Relaxed structures from a DFT study of In on Si's site near the interface of amorphous SiO2 on amorphous InGaZnO4

They can include metastable forms and reference structures, such as a clean host or a free molecule. Learned potentials proposed many of the starting structures, and made any amorphous part.

A periodic cell (Ga20In21O150Si34Zn20, charge -1), relaxed in r2SCAN:
245
Lattice="11 0 0 0 11 0 0 0 26.3236" pbc="T T T"
O 7.559 9.945 0.145
O 6.956 4.455 0.189
O 4.391 7.287 0.157
Si 9.251 10.1 0.177
O 4.598 10.191 0.163
O 6.566 1.827 0.334
Zn 0.592 5.635 0.398
O 4.592 3.851 0.465
Zn 8.751 2.183 0.557
Ga 6.167 0.082 0.694
O 9.622 0.552 0.669
O 2.199 2.221 0.679
O 1.551 7.382 0.765
O 1.976 10.165 0.934
O 9.677 5.933 0.953
In 5.525 5.776 1.079
O 6.855 7.371 1.093
O 9.975 9.023 1.18
Zn 3.014 3.753 1.841
In 8.792 7.456 1.943
Ga 0.905 8.717 1.927
O 1.112 4.618 2.136
In 1.855 0.893 2.223
O 9.053 3.199 2.181
O 6.024 10.74 2.484
O 4.329 5.345 2.734
Zn 4.566 9.331 2.681
Ga 10.71 3.562 2.832
O 2.711 8.407 2.948
O 10.905 7.443 3.115
O 6.018 2.793 3.162
O 0.697 10.192 3.236
O 3.479 10.89 3.347
O 0.472 1.983 3.375
Zn 7.876 2.423 3.445
O 3.166 2.503 3.419
O 8.179 8.503 3.677
Ga 5.565 4.443 3.825
Zn 0.855 5.869 3.776
Zn 3.692 6.933 3.78
Zn 7.398 10.239 3.828
O 7.026 5.579 3.902
In 5.026 1.16 3.994
O 8.548 0.783 4.248
Ga 2.241 9.794 4.211
O 5.158 8.188 4.267
O 10.39 4.508 4.469
In 10.634 0.576 4.687
Zn 6.854 7.372 4.847
In 9.955 8.159 4.834
O 2.391 6.101 4.945
Ga 2.554 2.181 5.138
In 8.435 4.905 5.349
O 6.175 10.858 5.277
O 1.751 0.534 5.429
O 4.775 4.568 5.482
O 7.286 3.144 5.594
O 2.666 8.982 5.77
O 10.548 9.823 5.821
O 4.251 1.854 5.907
O 8.581 6.916 5.871
Zn 5.049 9.283 5.976
O 0.181 6.997 6.146
In 7.904 1.206 6.347
O 10.095 1.858 6.31
O 1.875 3.518 6.277
Zn 10.885 3.642 6.29
Ga 3.146 4.951 6.286
Ga 1.887 7.494 6.534
Ga 5.656 3.507 6.76
O 6.22 7.928 6.971
O 9.462 4.743 7.288
In 2.007 10.47 7.282
O 3.009 6.353 7.458
Ga 9.992 6.599 7.528
O 8.156 10.509 7.532
Ga 4.514 0.955 7.645
O 6.139 1.819 7.618
O 4.273 10.132 7.585
O 6.597 4.902 7.693
Zn 10.031 9.816 7.689
O 4.012 3.878 7.911
Ga 7.512 8.822 7.913
O 2.766 1.239 8.243
O 1.581 8.606 8.216
Zn 10.366 1.657 8.327
O 9.206 8.102 8.306
Zn 5.681 6.596 8.381
O 8.497 2.209 8.463
Ga 2.406 3.013 8.457
O 0.324 10.994 8.477
Ga 7.985 4.016 8.597
O 0.575 3.229 8.764
O 0.36 6.146 8.8
Ga 6.845 1.45 9.411
In 2.295 6.943 9.414
O 4.362 7.62 9.5
O 6.85 9.07 9.634
O 5.059 0.701 9.706
Ga 10.793 4.653 9.671
In 4.771 9.604 9.743
Zn 4.856 4.093 9.839
O 6.641 3.285 9.932
O 8.957 4.895 9.929
Zn 0.945 9.635 9.988
O 3.146 3.037 10.257
O 6.293 6.098 10.432
O 3.499 5.553 10.592
O 2.859 10.114 10.753
O 7.698 0.696 10.867
In 8.381 9.627 10.91
O 10.334 10.321 10.86
In 3.172 1.122 10.965
O 1.412 8 11.098
Ga 7.943 5.849 11.213
O 0.56 4.969 11.329
Ga 4.793 6.734 11.322
O 9.79 2.528 11.409
Zn 2.389 4.264 11.546
O 8.979 7.304 11.655
Ga 10.599 0.905 11.804
In 7.756 2.671 11.802
O 1.298 1.6 11.96
O 4.78 8.505 12.047
In 0.162 6.91 12.342
O 5.733 2.53 12.361
Zn 10.584 3.844 12.61
O 7.638 4.652 12.587
In 2.718 8.945 12.734
O 7.606 9.487 12.843
O 3.628 1.123 13.054
O 4.6 5.731 13.079
O 9.948 0.079 13.392
O 2.217 6.882 13.397
Si 5.13 1.552 13.541
O 2.484 4.186 13.476
Zn 8.531 7.894 13.545
Ga 5.783 9.212 13.521
O 5.96 0.152 13.647
O 10.255 5.512 13.632
Zn 7.936 0.235 13.71
O 10.427 8.406 13.668
O 1.387 10.176 13.764
In 5.986 4.231 13.903
Si 3.149 5.643 13.904
In 1.926 2.041 13.985
O 8.246 2.131 14.016
O 10.888 2.704 14.137
Si 10.845 9.902 14.125
O 6.648 7.749 14.381
O 4.112 9.258 14.512
O 5.119 2.546 14.79
Si 9.501 2.572 14.977
Si 9.795 5.486 15.183
O 8.676 6.672 15.387
O 9.143 4.054 15.546
O 6.398 5.303 15.547
O 3.472 5.688 15.488
Si 7.023 6.745 15.615
O 10.346 10.028 15.678
O 2.156 2.077 15.962
O 0.078 5.776 16.102
Si 4.092 9.752 16.076
O 9.77 1.562 16.205
O 5.402 10.675 16.276
O 2.777 10.577 16.492
O 7.907 10.833 16.476
Si 9.52 0.025 16.643
Si 3.623 5.187 17.03
O 6.69 7.445 17.028
Si 2.507 1.061 17.135
O 4.411 3.801 17.096
O 4.264 8.522 17.096
Si 6.527 0.269 17.251
O 6.332 1.868 17.417
O 2.118 5.058 17.625
Si 0.589 5.578 17.617
Si 5.309 7.566 17.875
O 3.812 1.478 18.025
Si 4.982 2.599 17.983
O 4.503 6.178 17.97
O 1.288 0.969 18.186
O 9.97 10.744 18.157
O 0.507 7.04 18.316
O 10.604 4.541 18.376
O 6.483 10.624 18.734
Si 10.944 0.726 19.016
O 10.062 2.069 19.203
O 5.797 8.165 19.304
O 5.373 3.167 19.46
O 2.569 8.059 19.642
Si 10.394 3.575 19.659
Si 1.097 7.384 19.776
Si 5.83 9.698 19.882
O 4.265 10.024 20.17
O 0.314 0.074 20.433
O 3.168 4.209 20.388
O 0.745 3.464 20.51
O 0.148 8.449 20.546
O 9.189 4.139 20.6
O 1.204 6.016 20.599
Si 4.727 3.997 20.681
Si 3.338 8.868 20.824
O 5.362 5.469 20.907
Si 1.758 4.572 21.102
Si 0.626 9.786 21.345
O 6.592 9.918 21.28
O 4.216 7.814 21.682
O 2.2 9.614 21.702
O 4.92 3.157 22.075
Si 5.243 6.612 22.067
Si 8.854 3.961 22.17
O 6.76 7.192 22.178
O 7.522 3.071 22.35
O 1.828 4.574 22.671
O 10.848 9.97 22.73
Si 6.7 10.426 22.831
O 10.12 3.298 22.923
O 8.62 5.413 22.896
O 6.071 0.928 22.97
Si 6.127 2.535 22.972
O 9.112 8.05 22.965
Si 8 6.902 23.14
O 8.3 10.588 23.084
O 4.835 5.99 23.489
Si 9.483 9.558 23.451
O 6.042 9.427 23.902
In 3.344 4.7 23.971
O 5.936 3.142 24.468
Si 10.512 3.347 24.502
O 3.242 2.821 24.621
O 7.594 6.843 24.732
O 0.629 2.247 24.868
O 9.737 9.613 25.035
O 2.578 0.404 25.076
O 10.813 4.854 25.055
O 9.053 3.102 25.245
O 2.78 8.736 25.192
Si 2.16 1.959 25.368
O 2.44 5.884 25.401
In 8.701 5.226 25.635
In 6.224 8.327 25.61
Si 2.799 7.317 26.009
Si 2.997 10.147 25.975
Si 5.929 3.234 26.084

A periodic cell (Ga20In21O150Si34Zn20, charge +1), relaxed in r2SCAN:
245
Lattice="11 0 0 0 11 0 0 0 26.3236" pbc="T T T"
O 6.384 4.589 0.017
Si 9.344 10.106 0.105
O 7.674 10.241 0.148
O 10.069 0.503 0.269
O 6.111 1.955 0.303
Si 2.786 7.559 0.381
Zn 9.566 2.236 0.459
Zn 0.305 5.678 0.575
Ga 6.147 0.21 0.695
O 2.146 2.144 0.68
O 9.385 6.028 0.685
O 1.232 7.476 0.838
O 6.662 7.512 0.836
In 5.195 6.088 1.03
O 2.867 10.327 1.166
O 9.779 9.046 1.272
O 3.872 7.775 1.595
In 8.494 7.419 1.935
O 9.013 3.145 2.034
O 0.811 4.714 2.227
Ga 0.447 8.551 2.242
In 1.936 0.902 2.305
O 5.833 10.782 2.429
O 4.311 5.158 2.616
Zn 4.361 9.393 2.632
Zn 2.583 4.202 2.881
Ga 10.548 3.568 2.961
O 10.319 7.265 3.143
O 0.587 10.314 3.055
Zn 7.755 2.304 3.196
O 5.913 2.706 3.151
O 0.376 1.994 3.35
O 1.812 8.107 3.501
O 3.024 2.431 3.57
Zn 3.425 6.983 3.743
O 7.845 8.46 3.675
O 3.342 10.734 3.668
Ga 5.548 4.387 3.789
Zn 7.188 10.233 3.821
O 6.951 5.59 3.851
O 8.419 0.75 4.126
In 4.896 1.131 4.083
Zn 0.508 5.995 4.13
O 4.881 8.145 4.276
Ga 1.897 9.779 4.389
O 2.352 5.509 4.519
In 10.481 0.594 4.634
O 10.173 4.439 4.571
Zn 6.575 7.319 4.902
In 9.581 8.166 4.9
Ga 2.436 2.086 5.313
O 6.048 10.833 5.295
O 4.718 4.534 5.441
In 8.232 4.856 5.434
O 1.536 0.505 5.527
O 7.112 3.108 5.59
O 10.627 9.719 5.633
O 8.404 6.856 5.941
O 2.59 9.012 5.91
O 4.145 1.811 6.002
O 0.103 6.927 6.021
Zn 4.831 9.262 5.991
Ga 3.05 4.918 6.202
In 7.77 1.206 6.322
O 9.932 1.794 6.295
O 1.757 3.47 6.373
Zn 10.755 3.561 6.383
Ga 1.658 7.637 6.685
Ga 5.548 3.506 6.785
O 6.12 7.937 6.939
O 8.194 10.377 7.194
O 9.37 4.705 7.301
O 2.825 6.37 7.277
In 1.988 10.495 7.412
Ga 9.922 6.529 7.514
Zn 10.039 9.791 7.557
O 6.067 1.819 7.66
O 6.557 4.908 7.65
O 4.203 10.136 7.668
Ga 4.456 0.951 7.76
Ga 7.475 8.812 7.842
O 3.921 3.932 7.892
O 9.194 8.092 8.206
O 2.694 1.268 8.309
O 1.425 8.604 8.291
Zn 10.243 1.617 8.375
Zn 5.68 6.596 8.387
O 8.404 2.199 8.481
Ga 2.305 3.05 8.45
O 0.223 10.974 8.459
Ga 7.905 4.019 8.632
O 0.336 6.09 8.731
O 0.461 3.196 8.776
In 2.259 6.905 9.409
O 4.303 7.613 9.437
Ga 6.748 1.512 9.476
O 6.859 9.199 9.552
Ga 10.733 4.642 9.69
O 4.99 0.72 9.757
In 4.747 9.592 9.801
O 6.564 3.349 9.941
Zn 4.766 4.087 9.85
O 8.908 4.933 9.915
Zn 0.847 9.634 10.063
O 3.064 3.06 10.24
O 6.309 6.204 10.404
O 3.477 5.555 10.582
O 2.792 10.128 10.734
O 7.648 0.757 10.883
In 8.331 9.719 10.936
O 10.287 10.406 10.892
In 3.08 1.142 10.972
O 1.383 7.989 11.075
Ga 7.93 5.89 11.224
O 0.527 5.006 11.317
Ga 4.782 6.742 11.305
O 9.766 2.584 11.431
Zn 2.339 4.269 11.558
O 8.987 7.332 11.663
Ga 10.571 0.968 11.874
In 7.748 2.689 11.868
O 1.264 1.678 11.997
O 4.786 8.552 11.97
O 5.705 2.575 12.34
In 0.145 6.944 12.36
Zn 10.582 3.889 12.643
O 7.626 4.689 12.587
In 2.708 8.97 12.71
O 7.616 9.54 12.873
O 3.596 1.145 13.038
O 4.599 5.76 13.031
O 9.925 0.121 13.446
O 2.223 6.919 13.365
Si 5.103 1.574 13.502
O 2.483 4.22 13.479
Zn 8.543 7.94 13.539
Ga 5.784 9.24 13.484
O 5.95 0.188 13.594
O 10.334 5.549 13.695
O 10.439 8.457 13.685
O 1.394 10.235 13.706
Zn 7.918 0.254 13.902
In 5.962 4.25 13.898
Si 3.155 5.683 13.868
In 1.932 2.074 14.04
O 8.242 2.191 14.072
Si 10.872 9.951 14.13
O 10.888 2.74 14.155
O 6.621 7.731 14.299
O 4.099 9.259 14.454
O 5.075 2.557 14.758
Si 9.511 2.642 15.018
Si 9.832 5.56 15.234
O 8.684 6.732 15.348
O 3.517 5.745 15.438
O 6.429 5.312 15.525
O 9.189 4.126 15.596
Si 7.027 6.767 15.552
O 10.485 10.104 15.711
O 2.065 2.068 16.035
Si 4.098 9.748 16.023
O 0.06 5.903 16.218
O 5.452 10.623 16.162
O 9.797 1.641 16.253
O 7.979 10.863 16.26
O 2.822 10.607 16.475
Si 9.583 0.085 16.616
O 6.694 7.493 16.948
O 4.474 3.801 16.967
Si 3.689 5.184 16.953
O 4.256 8.52 17.045
Si 6.593 0.256 17.084
Si 2.519 1.057 17.181
O 6.377 1.844 17.259
O 2.198 4.994 17.552
Si 0.683 5.525 17.655
Si 5.32 7.57 17.804
Si 5.061 2.613 17.858
O 4.544 6.168 17.917
O 3.865 1.518 17.995
O 9.921 10.803 18.157
O 1.349 0.863 18.3
O 10.756 4.396 18.348
O 6.639 10.581 18.542
O 0.681 6.86 18.568
Si 10.963 0.643 19.088
O 5.835 8.157 19.228
O 5.58 3.263 19.266
O 10.178 2.029 19.403
O 2.761 8.142 19.631
Si 10.569 3.558 19.705
Si 6.019 9.696 19.73
Si 1.432 7.252 19.93
O 4.507 10.131 20.147
O 3.366 3.723 20.466
O 0.215 10.841 20.464
O 0.897 3.486 20.593
Si 4.944 3.954 20.574
O 9.453 4.315 20.642
O 5.14 5.545 20.797
O 1.843 5.939 20.782
O 0.453 8.209 20.801
Si 3.523 9.013 20.778
O 6.959 9.885 21.02
Si 2.085 4.379 21.19
Si 0.789 9.677 21.415
O 2.389 9.796 21.63
O 4.335 7.972 21.706
O 5.566 3.227 21.885
Si 5.198 6.635 22.002
O 6.786 7.024 22.019
Si 9.187 4.047 22.202
O 8.169 2.81 22.323
Si 7.05 10.409 22.547
O 6.393 0.884 22.725
Si 6.656 2.461 22.753
O 2.216 4.255 22.782
O 9.161 7.962 22.827
O 0.113 9.752 22.883
O 8.632 10.571 22.904
O 10.554 3.778 23.002
O 8.566 5.338 23.024
Si 7.987 6.886 23.038
O 4.744 6.071 23.445
Si 9.639 9.416 23.399
O 6.385 9.36 23.552
O 6.577 3.057 24.283
In 3.059 5.265 24.263
Si 0.116 3.707 24.505
O 7.527 6.915 24.614
O 0.96 2.334 24.675
O 3.714 2.351 24.801
O 2.556 0.231 25.049
O 9.608 9.334 25.02
O 0.943 4.974 25.131
O 4.184 3.592 25.446
O 9.712 3.606 25.429
In 6.569 8.668 25.404
Si 2.253 1.773 25.461
In 8.281 5.187 25.537
O 2.982 8.635 25.5
Si 5.819 3.195 25.685
Si 3.342 10.154 25.968
O 5 10.199 25.951
O 3.372 6.129 26.141

A periodic cell (Ga20In21O150Si34Zn20, charge +1), relaxed in r2SCAN:
245
Lattice="11 0 0 0 11 0 0 0 26.3236" pbc="T T T"
Si 9.347 10.08 0.095
O 7.689 10.287 0.147
O 10.13 0.431 0.172
O 5.769 1.948 0.246
Si 2.728 7.796 0.315
Zn 10.038 2.238 0.449
O 2.369 2.798 0.635
Zn 0.263 5.738 0.6
Ga 6.175 0.257 0.704
O 9.308 5.951 0.725
O 6.654 7.517 0.839
O 1.195 7.571 0.812
In 5.106 6.182 0.934
O 1.087 2.116 0.964
O 3.088 10.753 1.178
O 9.729 9.024 1.291
O 3.829 7.946 1.522
In 8.448 7.37 1.987
O 9.232 2.965 2.062
O 0.823 4.777 2.266
Ga 0.387 8.579 2.261
In 1.946 0.917 2.454
O 5.888 10.844 2.451
O 4.328 5.231 2.566
Zn 4.422 9.451 2.659
Zn 2.622 4.251 2.859
Ga 10.658 3.544 3.046
O 6.001 2.75 3.143
O 0.569 10.357 3.079
Zn 7.834 2.3 3.166
O 10.294 7.269 3.158
O 3.118 2.46 3.521
O 1.777 8.127 3.492
Ga 5.577 4.439 3.734
O 7.842 8.478 3.71
O 3.355 10.714 3.736
O 0.579 2.123 3.794
O 6.992 5.631 3.826
Zn 3.406 7.035 3.762
Zn 7.216 10.263 3.854
In 4.917 1.189 4.085
Zn 0.512 6.009 4.137
O 8.461 0.761 4.164
O 4.892 8.162 4.245
Ga 1.883 9.764 4.441
O 2.372 5.532 4.518
O 10.168 4.47 4.598
In 10.488 0.58 4.745
Zn 6.572 7.335 4.916
In 9.573 8.168 4.93
Ga 2.344 2.108 5.237
O 6.044 10.872 5.302
O 4.748 4.566 5.4
In 8.231 4.867 5.441
O 1.574 0.458 5.581
O 7.125 3.118 5.617
O 10.703 9.671 5.65
O 2.623 8.954 5.919
O 4.088 1.849 5.972
O 0.097 6.909 6.032
O 8.397 6.862 5.974
Zn 4.819 9.286 5.972
Ga 3.073 4.913 6.193
In 7.767 1.216 6.355
O 9.928 1.795 6.367
O 1.756 3.484 6.378
Zn 10.751 3.568 6.398
Ga 1.654 7.61 6.695
Ga 5.554 3.526 6.762
O 6.105 7.95 6.921
O 8.238 10.323 7.082
O 9.354 4.702 7.32
O 2.819 6.345 7.293
In 2.005 10.474 7.442
Ga 9.914 6.522 7.53
Zn 10.064 9.76 7.58
Ga 4.427 0.984 7.705
O 6.045 1.83 7.654
O 6.548 4.924 7.655
O 4.205 10.161 7.655
Ga 7.481 8.811 7.812
O 3.929 3.931 7.866
O 9.187 8.085 8.23
O 2.685 1.27 8.329
O 1.41 8.592 8.29
Zn 10.233 1.61 8.417
Ga 2.292 3.056 8.415
Zn 5.671 6.608 8.38
O 8.377 2.183 8.502
O 0.223 10.964 8.479
Ga 7.893 4.017 8.635
O 0.328 6.09 8.742
O 0.449 3.196 8.773
In 2.254 6.905 9.415
O 4.299 7.629 9.424
Ga 6.709 1.522 9.491
O 6.86 9.251 9.507
Ga 10.727 4.636 9.694
O 4.97 0.731 9.759
Zn 4.75 4.096 9.822
In 4.743 9.609 9.782
O 6.544 3.363 9.94
O 8.901 4.917 9.928
Zn 0.836 9.64 10.075
O 3.047 3.08 10.214
O 6.318 6.24 10.398
O 3.485 5.566 10.577
O 2.779 10.132 10.717
O 7.628 0.766 10.893
In 3.064 1.153 10.935
In 8.316 9.73 10.922
O 10.272 10.408 10.901
O 1.374 7.993 11.075
Ga 7.928 5.895 11.224
O 0.53 5.007 11.316
Ga 4.786 6.753 11.299
O 9.766 2.58 11.43
Zn 2.343 4.277 11.548
O 8.987 7.335 11.659
Ga 10.567 0.965 11.886
In 7.75 2.7 11.865
O 1.259 1.68 11.991
O 4.783 8.563 11.955
O 5.708 2.574 12.338
In 0.136 6.944 12.358
Zn 10.6 3.878 12.639
O 7.605 4.695 12.584
In 2.702 8.977 12.693
O 7.607 9.54 12.86
O 3.592 1.134 13.006
O 4.589 5.77 13.027
O 2.211 6.923 13.359
O 9.921 0.117 13.456
Si 5.091 1.568 13.487
O 2.477 4.223 13.47
Zn 8.537 7.944 13.532
Ga 5.778 9.241 13.472
O 5.944 0.187 13.601
O 10.31 5.54 13.676
O 10.433 8.453 13.694
O 1.389 10.234 13.699
Zn 7.914 0.254 13.885
In 5.937 4.245 13.883
Si 3.143 5.688 13.861
In 1.94 2.068 14.031
O 8.241 2.187 14.067
Si 10.871 9.947 14.136
O 10.889 2.731 14.154
O 6.615 7.731 14.289
O 4.092 9.256 14.434
O 5.032 2.554 14.741
Si 9.509 2.633 15.014
Si 9.817 5.551 15.216
O 8.671 6.723 15.342
O 3.497 5.747 15.434
O 6.414 5.304 15.51
Si 7.015 6.758 15.538
O 9.182 4.117 15.59
O 10.5 10.102 15.72
O 2.049 2.052 16.029
Si 4.093 9.73 16.005
O 0.058 5.894 16.183
O 5.46 10.582 16.16
O 9.79 1.636 16.254
O 7.988 10.842 16.264
O 2.823 10.596 16.458
Si 9.589 0.078 16.621
O 4.455 3.793 16.946
Si 3.668 5.174 16.943
O 6.676 7.478 16.936
O 4.229 8.489 17.013
Si 6.595 0.24 17.07
Si 2.519 1.042 17.169
O 6.373 1.831 17.21
O 2.176 4.978 17.544
Si 0.67 5.54 17.628
Si 5.062 2.6 17.817
Si 5.298 7.556 17.784
O 4.522 6.154 17.915
O 3.872 1.504 17.972
O 9.931 10.8 18.165
O 1.367 0.839 18.305
O 10.72 4.446 18.351
O 0.693 6.91 18.491
O 6.637 10.595 18.544
Si 10.978 0.636 19.094
O 5.597 3.248 19.219
O 5.807 8.162 19.201
O 10.206 2.034 19.387
O 2.765 8.207 19.584
Si 10.565 3.571 19.689
Si 6.024 9.69 19.719
Si 1.447 7.294 19.854
O 4.529 10.144 20.179
O 0.914 3.525 20.546
O 3.396 3.711 20.458
Si 4.979 3.932 20.537
O 0.227 10.848 20.484
O 9.435 4.274 20.65
O 1.896 5.967 20.656
O 5.188 5.522 20.758
O 0.461 8.21 20.762
Si 3.533 9.016 20.77
O 6.987 9.828 20.998
Si 2.11 4.423 21.115
Si 0.793 9.662 21.418
O 2.395 9.771 21.648
O 4.338 7.934 21.665
O 5.625 3.185 21.824
Si 5.231 6.615 21.959
O 6.817 7 22.009
Si 9.199 4.003 22.214
O 8.215 2.741 22.374
Si 7.07 10.353 22.524
O 6.409 0.83 22.681
Si 6.678 2.407 22.727
O 2.206 4.379 22.711
O 9.183 7.881 22.835
O 0.12 9.689 22.894
O 8.652 10.504 22.883
O 10.597 3.787 22.98
O 8.537 5.265 23.042
Si 7.991 6.825 23.057
O 4.78 6.039 23.398
Si 9.641 9.343 23.402
O 6.4 9.315 23.537
In 3.018 5.42 24.181
O 6.508 2.981 24.257
Si 0.202 3.848 24.466
O 1.285 2.623 24.606
O 7.527 6.854 24.631
O 9.541 9.243 25.023
O 3.087 0.776 25.11
O 3.951 3.334 25.125
O 0.932 5.183 25.077
Si 2.646 2.3 25.39
O 9.842 3.637 25.425
In 6.658 8.677 25.405
Si 5.582 3.161 25.559
In 8.207 5.081 25.572
O 2.791 9.028 25.563
O 3.366 6.417 25.976
O 5.094 10.166 25.961
Si 3.476 10.451 25.989
O 6.155 4.578 26.198

A periodic cell (Ga20In21O150Si34Zn20, net moment 1 μB), relaxed in r2SCAN:
245
Lattice="11 0 0 0 11 0 0 0 26.3236" pbc="T T T"
Si 9.392 10.105 0.116
O 6.362 4.434 0.151
O 7.73 10.19 0.207
O 10.172 0.464 0.323
Zn 9.416 2.157 0.329
Si 2.816 7.748 0.281
O 5.022 1.893 0.418
O 7.43 1.964 0.428
Zn 0.323 5.774 0.581
Ga 6.237 0.42 0.72
O 9.396 6.031 0.764
O 6.67 7.415 0.841
O 1.266 7.59 0.764
O 2.099 2.424 0.891
In 5.128 6.055 0.91
O 2.954 10.459 1.184
O 9.82 9.027 1.279
O 3.912 7.861 1.517
In 8.497 7.445 1.946
O 9.326 3.097 2.064
Zn 2.731 3.865 2.151
Ga 0.464 8.61 2.2
In 1.989 0.908 2.307
O 0.972 4.816 2.29
O 5.912 10.846 2.445
O 4.209 5.164 2.555
Zn 4.434 9.463 2.553
Zn 7.842 2.309 2.888
Ga 10.752 3.593 3.015
O 10.381 7.288 3.142
O 0.602 10.401 3.07
O 6.043 2.768 3.198
O 1.865 8.204 3.391
O 3.194 2.443 3.479
Zn 3.457 7.037 3.637
O 0.655 2.122 3.678
Ga 5.493 4.426 3.733
O 7.887 8.499 3.669
O 3.418 10.733 3.697
O 6.924 5.601 3.8
Zn 7.26 10.286 3.778
In 4.953 1.176 4.029
Zn 0.634 6.021 4.018
O 8.454 0.834 4.074
O 4.933 8.184 4.23
Ga 1.959 9.807 4.367
In 10.49 0.619 4.641
O 10.262 4.501 4.59
Zn 6.595 7.341 4.843
O 2.339 6.048 4.93
In 9.615 8.133 4.895
Ga 2.351 2.118 5.132
In 8.283 4.864 5.307
O 6.114 10.89 5.297
O 4.708 4.563 5.418
O 1.568 0.47 5.542
O 10.509 9.768 5.65
O 7.139 3.187 5.742
O 4.087 1.834 5.928
O 8.341 6.852 5.889
O 2.607 8.97 5.883
Zn 4.841 9.287 5.923
O 0.048 6.972 6.087
In 7.732 1.209 6.252
O 9.9 1.822 6.312
O 1.762 3.482 6.319
Ga 3.077 4.922 6.254
Zn 10.744 3.595 6.389
Ga 1.776 7.46 6.511
Ga 5.548 3.532 6.768
O 6.09 7.983 6.958
O 9.302 4.741 7.306
In 1.964 10.431 7.381
O 8.15 10.492 7.367
O 2.869 6.31 7.456
Ga 9.901 6.559 7.533
Ga 4.4 0.977 7.602
Zn 10.003 9.788 7.555
O 4.213 10.155 7.627
O 6.017 1.818 7.674
O 6.417 4.908 7.817
Ga 7.432 8.868 7.848
O 3.899 3.864 7.861
O 9.125 8.107 8.213
O 1.414 8.565 8.237
O 2.682 1.222 8.332
Zn 10.182 1.59 8.329
Ga 2.261 3.009 8.375
Zn 5.612 6.656 8.373
O 0.206 10.969 8.465
O 8.363 2.228 8.557
Ga 7.887 4.039 8.593
O 0.42 3.193 8.714
O 0.26 6.105 8.789
In 2.208 6.925 9.398
Ga 6.705 1.494 9.465
O 4.276 7.65 9.484
O 6.809 9.186 9.58
Zn 4.727 4.115 9.743
Ga 10.704 4.612 9.678
O 4.969 0.715 9.832
In 4.708 9.63 9.752
O 6.491 3.306 10.038
O 8.873 4.873 9.954
Zn 0.811 9.594 9.984
O 3.003 3.072 10.195
O 6.294 6.238 10.435
O 3.469 5.564 10.568
O 2.748 10.106 10.73
In 3.024 1.129 10.844
O 7.599 0.766 10.937
In 8.282 9.701 10.923
O 10.244 10.341 10.877
O 1.352 7.988 11.095
Ga 7.921 5.919 11.192
O 0.514 4.979 11.308
Ga 4.745 6.775 11.271
O 9.788 2.558 11.42
Zn 2.346 4.279 11.528
O 8.975 7.343 11.668
Ga 10.535 0.91 11.817
In 7.777 2.729 11.801
O 1.233 1.597 11.96
O 4.743 8.542 12.014
In 0.119 6.916 12.346
O 5.711 2.648 12.488
Zn 10.625 3.852 12.632
O 7.643 4.708 12.57
In 2.667 8.961 12.689
O 7.568 9.513 12.88
O 3.58 1.139 12.973
O 4.553 5.766 13.037
O 9.914 0.098 13.427
O 2.18 6.89 13.393
Si 5.056 1.499 13.482
O 2.452 4.177 13.454
Zn 8.534 7.934 13.548
Ga 5.747 9.183 13.506
O 5.918 0.164 13.634
O 10.282 5.517 13.662
O 10.434 8.437 13.692
O 1.382 10.242 13.747
Zn 7.911 0.241 13.827
In 5.996 4.404 13.828
Si 3.104 5.639 13.873
In 1.853 1.955 13.977
O 8.219 2.166 14.021
Si 10.85 9.934 14.136
O 10.869 2.716 14.163
O 6.622 7.707 14.352
O 4.068 9.243 14.472
O 5.095 2.623 14.672
Si 9.47 2.608 14.989
Si 9.815 5.51 15.208
O 3.494 5.648 15.443
O 8.69 6.701 15.372
O 9.132 4.09 15.56
O 6.428 5.285 15.552
Si 7.042 6.742 15.601
O 10.434 10.084 15.708
O 2.208 1.979 15.943
Si 4.07 9.688 16.051
O 9.744 1.611 16.227
O 0.08 5.785 16.153
O 5.392 10.615 16.191
O 7.928 10.831 16.274
O 2.781 10.504 16.546
Si 9.529 0.059 16.617
O 4.465 3.719 16.985
Si 3.655 5.103 16.966
O 6.706 7.421 17.013
O 4.277 8.437 17.027
Si 6.554 0.208 17.118
Si 2.505 0.997 17.17
O 6.323 1.796 17.298
O 2.159 4.905 17.558
Si 0.662 5.516 17.634
Si 5.308 7.496 17.839
Si 5.017 2.551 17.945
O 4.518 6.096 17.917
O 3.817 1.457 18.034
O 1.267 0.899 18.21
O 9.875 10.791 18.156
O 10.665 4.507 18.414
O 0.716 6.961 18.358
O 6.617 10.51 18.559
Si 10.916 0.67 19.059
O 10.118 2.054 19.322
O 5.804 8.101 19.256
O 5.512 3.175 19.357
O 2.767 8.173 19.563
Si 10.481 3.573 19.724
Si 1.407 7.308 19.773
Si 6.014 9.637 19.773
O 4.513 10.094 20.189
O 0.224 10.894 20.434
O 0.839 3.47 20.549
O 3.305 3.718 20.516
O 1.759 5.929 20.51
O 0.412 8.252 20.642
Si 4.886 3.893 20.675
O 9.344 4.21 20.705
O 5.157 5.481 20.815
Si 3.506 8.97 20.78
O 6.969 9.822 21.043
Si 1.99 4.436 21.121
Si 0.756 9.677 21.354
O 2.354 9.755 21.601
O 4.285 7.891 21.685
O 5.446 3.166 22.007
Si 5.18 6.575 22.03
O 6.758 7 22.049
Si 9.107 3.991 22.29
O 8.023 2.822 22.492
Si 7.029 10.363 22.579
O 6.327 0.815 22.712
O 1.997 4.523 22.692
O 0.074 9.715 22.81
Si 6.52 2.396 22.915
O 9.12 7.949 22.851
O 8.61 10.561 22.928
O 10.49 3.67 23.039
O 8.554 5.338 23.046
Si 7.953 6.864 23.085
O 4.722 5.991 23.443
Si 9.622 9.399 23.406
O 6.393 9.298 23.581
In 3.03 5.157 24.267
O 6.347 2.819 24.473
Si 0.046 3.761 24.561
O 7.496 6.896 24.661
O 0.977 2.469 24.854
O 9.663 9.336 25.021
O 0.804 5.098 25.124
O 2.896 0.716 25.211
O 3.474 3.403 25.205
O 9.621 3.652 25.432
In 6.58 8.707 25.486
O 2.98 8.927 25.484
Si 2.432 2.255 25.596
In 8.217 5.2 25.665
O 3.379 6.316 26.01
O 5.123 10.246 26.017
Si 3.476 10.421 25.985
Si 6.147 2.824 26.082
